PET-MAD-S 1.6 (machine-learned potential) run on tetragonal MgGa2SiN4 (I-42m), ε_biax = +1.5% in the (001) plane finished: lattice thermal conductivity (κxx + κyy + κzz)/3 at 300 K = 71.64 W/m-K, basal-plane (⊥ c) lattice thermal conductivity at T = 300 K = 75.00 W/m-K, κL along the c axis at 300 K = 64.93 W/m-K, average κL at 300 K (isotopically pure) = 76.38 W/m-K
LDA run on tetragonal In2SnPb (I-4m2) (remark: doubtful) finished: mean magnitude of the group velocity on the Fermi surface = 10.08 10⁵ m/s
PBEsol run on orthorhombic BaCu3O4 (Cmmm), ε_biax = +2% in the (010) plane finished: lowest optical phonon frequency at Γ (imaginary shown as negative) = 94.88 1/cm
HSE06+BSE run on hexagonal LuCuO2 (P6_3/mmc), ε_biax = -1.5% in the (10-10) plane (remark: doubtful) finished: binding energy of the lowest zero-momentum exciton = 0.840 eV, index of refraction n at a wavelength of 589 nm accounting for electron-hole attraction = 2.414
r2SCAN run on rhombohedral Li4HgN2 (R-3m) finished: mean atomic volume = 11 A^3/atom
PBEsol run on tetragonal NaLaTiO4 (P4/nmm) finished: computed minimum vertical band gap = 2.660 eV
r²SCAN-L run on tetragonal Cu3Al (I4/mmm) finished: density of states within about 0.2 eV of the Fermi energy = 0.319 states/eV per atom, mean magnitude of the group velocity on the Fermi surface = 9.752 10⁵ m/s
SG4 run on tetragonal HfTaV2Ge2 (P4mm) finished: computed band-gap energy = 0.0 eV
r2SCAN run on monoclinic Li2Ga2S3Se (C2) finished: lowest optical phonon frequency at Γ (imaginary shown as negative) = 99.39 1/cm
PBEsol run on tetragonal Mg5PdZn (P4/mmm) finished: B0 = 52 GPa
HSE06 run on rhombohedral ordered Cd0.75Hg0.25Se (R3m), fixed Cd3HgS4 cell finished: average distance from each atom to its closest neighbor = 2.551 Å, average nearest-neighbor distance at the 4-coordinate Se site = 2.553 Å
r2SCAN run on triclinic In3Au6Bi2Sb (P1) (remark: doubtful: the cell and its end members may not have kept one structure) finished: ΔH_mix relative to InAu2Sb (Pm) and InAu2Bi (Pm) = -1.519 meV/atom
PBEsol run on orthorhombic ordered Ge0.4Si0.6 (Imm2) finished: mean atomic volume = 21 A^3/atom
PET-OMAD-S (machine-learned potential) run on TaCuSn (P63/mmc) finished: Hill-averaged shear modulus GH = 47.63 GPa, E_VRH = 129.6 GPa, Voigt-Reuss-Hill Poisson ratio ν_VRH = 0.360, speed of sound (longitudinal, polycrystalline) = 4.231 km s⁻¹, aggregate shear-wave velocity VS = 1.977 km s⁻¹, Debye temperature from elastic wave velocities = 260.3 K
PET-OMat-S (machine-learned potential) run on Na2SnMg2Te4 (C2/m) finished: formation enthalpy = -0.7 eV per atom
r2SCAN run on monoclinic In2TaNbO8 (P2) finished: total (electronic + ionic) dielectric constant = 18